crystal; symmetry; system; experiment; functional; remark; result
4H-silicon carbide; -; +3% biaxial strain in the (0001) plane; unstrained SiC (4H, P63mc): hole mass 1 m_e (density-of-states); DFT (PBE); -; "orientationally averaged effective hole mass (harmonic average) 0.524 m₀; E_strain 31.78 meV per atom; average in-plane stress (tensile positive) 15.30 GPa"
Ca2HgB2O6; R-3m, rhombohedral; -; -; DFT (PBEsol); doubtful; orientationally averaged effective hole mass (harmonic average) 1.274 m₀